Computed values

- the gas-phase protolysis Ta(CH3)3Cl2 + PH3 → Ta(CH3)3(PH2)Cl + HCl: PBE0-D3(BJ)//ωB97X-D3(BJ) (remark: the same calculation in ωB97M-V missed its lab check on transition metals' reaction enthalpies) reaction enthalpy at 298 K 138.2 kJ/mol
- isolated Na adatom on a 1T-PtSe2 monolayer: HSE06+D3(BJ)//r²SCAN+rVV10 (remark: the same calculation in r2SCAN+rVV10 missed its lab check on metal adatoms; the program warned about an electronic state; may depend on the cell and k-mesh) adsorption energy from the free atom (negative if bound) -1.721 eV
- BN [F-43m], Zn on B's site, charge 0, spin 1/2, about C3v symmetry, nucleus: N with 3 B at 1.53 Å and 1 Zn at 1.86 Å, with the most spin: PBEsol on HSE06 geometries isotropic ¹⁴N hyperfine coupling a 7.43 MHz, axial ¹⁴N hyperfine coupling b (A∥ = a + 2b) 14.2 MHz, quadrupole coupling eQVzz/h of ¹⁴N 0.62 MHz, net spin on the atom (in its Voronoi cell) 0.248 electrons
- bare a-HfO2, reaction Hf* + CF3COOH(g) → Hf(CF3COO)* + H* (on O) at a top Hf atom (originally bonded to 5 O), 1.19 nm² surface cell: RPBE//r²SCAN+rVV10 (remark: not checked against measurements; one patch of a glass that a learned potential made) reaction energy of the ligand's uptake -1.33 eV
- nickel monoaluminide [Pm-3m, cubic], Co substituting for Al at the (112) antiphase boundary, rigid-body shift (1/2)[11-1]: r²SCAN (remark: not checked against measurements) segregation energy (on the site nearest the fault plane, negative if bound) -0.592 eV
- SiH4 adsorbed on Si-terminated tetragonal WSi2(112) precovered with 14.5 O per nm², 1.24 nm² cell: rev-vdW-DF2 (remark: the surface itself rearranges; the layer has a lower arrangement that the search missed; may include a further rebuilding of the surface) net Bader charge on the adsorbate 0.07 e, work function change on adsorption -0.54 eV, highest harmonic wavenumber of the adsorbate 2232 cm-1
- breaking of the Ga-As bond in a cluster model of GaAs, Ga(OH)2(H2O)-AsH2, on reaction with HF in the aqueous phase, 6 added explicit waters, c(etchant) = 1 mol/L, via initial addition of the new group to the metal: PBE0-D3(BJ)/SMD//B3LYP-D4 (remark: this method missed its lab check; the metal has fewer neighbors than in many solids, so may react far more easily than its film; the metal may hold too few waters; ωB97M-V's barriers on metals are below measured ones) Gibbs energy barrier at 25 °C (largest rise from the reactants or any minimum reached first) 68.3 kJ/mol, log10 of the Eyring rate per bond in s⁻¹ (25 °C, 1 mol/L of etchant) 0.8
- amorphous ternary oxide containing indium and gallium in a mole ratio of 2 to 1, O atom (of a hydroxyl; neighbours Ga at 1.93 Å (which has 6 O), In at 2.08 Å (5 O); H at 1.011 Å; 1.01 Å from the defect) at an O vacancy holding two H (charge +2; as one H on metal and a hydroxyl; the missing O was bonded to 2 In and 2 Ga; nearest metals Ga at 1.8 Å, Ga at 1.9 Å, In at 2.7 Å, In at 3.2 Å and Ga at 3.5 Å): r²SCAN (remark: such values missed their lab check; a learned potential made the glass; includes a lasting rearrangement of the glass) quadrupole coupling C_Q of ¹⁷O 5.91 MHz, field-gradient asymmetry η 0.29
- amorphous In-Ga-Zn oxide (In:Ga:Zn = 5:1:3), Zn atom (neighbours O at 1.94, 1.94 and 1.98 Å; H at 1.62 Å; nearest metal Zn at 2.85 Å; 1.62 Å from the defect) at an O vacancy holding one H (charge -1; as H on metal; the missing O was bonded to 2 In and 2 Zn; nearest metals In at 1.7 Å, In at 2.0 Å, Zn at 2.3 Å, Zn at 2.9 Å and Ga at 3.6 Å): r²SCAN (remark: such values missed their lab check; a learned potential made the glass; it may ionize in a larger cell; metals trap two of the electrons, and in HSE06 such forms are almost never as stable as charge +1) quadrupole coupling C_Q of ⁶⁷Zn 20.8 MHz, field-gradient asymmetry η 0.78
- an extra Si atom in amorphous Cu50Zr50, relaxed from the largest voids, mean over sites: r²SCAN (remark: a learned potential made the glass) Bader charge of Si (at the easiest hop's saddle) -1.25 e, Bader volume of Si (at the easiest hop's saddle) 20.7 Å³, magnetic moment of Si (at the easiest hop's saddle) 0 μB, distance from Si to its nearest atom (at the easiest hop's saddle) 2.34 Å
- atomic O adsorbed on Ir(211) precovered with 5.5 O per nm², 1.82 nm² cell: optB88-vdW//rev-vdW-DF2 (remark: the same calculation in rev-vdW-DF2 missed its lab check on clean surfaces; the search may have missed a lower arrangement of the layer; the clean surface's cell may differ in width) change in adsorption energy from the clean surface (positive if weaker) 1.05 eV
- HN(CH3)2(ads) → N(CH3)2(ads) + H(ads) on RuAl(110) with mixed Al/Ru termination: harmonic transition-state theory on optB88-vdW//rev-vdW-DF2 (remark: the same calculation in rev-vdW-DF2 missed its lab check on barriers) log10 of the forward rate constant in s⁻¹ (200 °C) 4.0, log10 of the forward rate constant in s⁻¹ (300 °C) 5.7, log10 of the forward rate constant in s⁻¹ (400 °C) 6.9, log10 of the backward rate constant in s⁻¹ (300 °C, per site at unit coverages) 4.8, log10 of the reaction probability per collision from the gas (300 °C) -0.7
- α-cristobalite SiO2 (101) with silanol number α_OH = 4.9 nm⁻² (single silanols), O atom (in C3H9O5Si; bonded to O and Si) of the adsorbed product of the step O-SiMe(OMe)2* + O3 → O-Si(OMe)2(OOOMe)* (earlier: SiMe(OMe)3 binds at O-H and loses OMe as MeOH), 0.61 nm⁻² coverage: r²SCAN on r²SCAN+rVV10 geometries (remark: the product may have lower forms; less sure, as electrons probably drifted into a level that the hole pulls down) Bader charge of O (with the core hole, counting its charge) -0.52 e, adsorbate's gain of Bader electrons with the core hole (which overstates the charge transfer) 0.09
- an extra Na atom in amorphous W64B20N16, relaxed from the largest voids, mean over sites: r²SCAN (remark: not checked against measurements; a learned potential made the glass) solution energy (against bulk Na) 2.55 eV
- AuAl2 [Fm-3m], free-standing 0.83 nm diameter [100] nanowire, 18 atoms per repeat, as Al12Au6: PBEsol on rescaled r²SCAN geometries (remark: this method missed its lab check on elements' work functions) work function 4.21 eV
- 2×1-reconstructed (100) face of silicon with one hydrogen atom chemisorbed on every dimer atom, band of the symmetric N-C stretch of CH2 bonded to C and N (mixed with the C-C stretch of CH3 bonded to C; rock of CH3 bonded to C; the higher in wavenumber of 2 such; one mode per cell) at the reacting site after the step Si-H* + Hf(NEt2)4 → Si-Hf(NEt2)3* + HNEt2, cell area 1.2 nm²: GGA-PBEsol (remark: the product may have lower forms) harmonic wavenumber 866 cm-1
- gas-phase reaction Nb(CH3)3Cl2 + N2H4 → Nb(NH2NH)(CH3)2Cl2 + CH4: ωB97M-V//ωB97X-D3(BJ) Eckart tunneling factor at the highest transition state (100 °C) 3.3, Eckart tunneling factor at the highest transition state (200 °C) 2.1, Eckart tunneling factor at the highest transition state (300 °C) 1.7, Eckart tunneling factor at the highest transition state (400 °C) 1.5
- bare anatase TiO2(101), N atom (bonded to 3 H, and to Ti of the surface) of intact adsorbed NH3, coverage 0.86 per nm²: HSE06 ΔSCF on r²SCAN+rVV10 geometries core-level N 1s binding energy (from the vacuum level of the adsorbate-free surface, calibrated to one measured line) 405.96 eV
- reaction [Hg(C2H8N2)(H2O)4]²⁺ + C2H8N2 ⇌ [Hg(C2H8N2)2]²⁺ + 4 H2O in aqueous solution, ligand, in any protonation state: ethylenediamine: PBE0-D3(BJ)/SMD//B3LYP-D4 with 12 explicit outer waters (remark: the same calculation in ωB97M-V/SMD missed its lab check; the method's mean absolute error on like measurements is 3.3 log units; a structure keeps a stray imaginary mode) log10 of the binding constant at 25 °C 15.0
- NbN [Fm-3m], in shear on (001) along [100], other stresses relaxed: r²SCAN (remark: not checked against measurements; in r2SCAN the structure is unstable, or nearly so, even before it's strained; earlier instabilities weren't tested) engineering shear strain at the peak stress 11 %
- O vacancy near the interface of orthorhombic Hf0.5Zr0.5O2(100) on amorphous Al2O3, layer: amorphous Al2O3, distance from interface 1: 4.2 Å, bonded atoms: 3 Al: TASK (remark: one site in one model; a metastable level in HSE06; the same calculation in HSE06 missed its lab check) transition level above valence band of orthorhombic Hf0.5Zr0.5O2 (+1/0) 3.44 eV
- CHCHCHCHCCHCH(a) → CHCHCCHCHCHC(a) + H(a) on the Rh(100) facet: optB88-vdW//rev-vdW-DF2 (remark: the same calculation in rev-vdW-DF2 missed its lab check) activation barrier from the adsorbed reactant 0.67 eV
- bare wurtzite ZnO(10-10), ordered monolayer of the carboxylic acid C13H26O2 (R-COOH → RCOO* + H*, R = dodecyl, H* on a surface anion), 2.98 molecules per nm², 1 per cell: rev-vdW-DF2 (remark: this kind of calculation missed its lab check; such changes were mostly too negative) change in work function on coating (the step in the vacuum level, with no band bending) -0.79 eV
- interstitial H near the interface of HfO2 on In-terminated InAs(001), 0.8 Å into the amorphous HfO2 from interface 1, the upper cation-terminated (001) face of InAs against HfO2, bonded to 1 O at charge +1, bonded to 1 Hf + 1 In at charge -1: HSE (remark: one site in one model) net spin moment (charge state -1) 0.00 μB, length of the H atom's shortest bond, to In (charge state -1) 1.818 Å, intrinsic atomic orbital (IAO) charge of the H atom (charge state -1) -0.22 e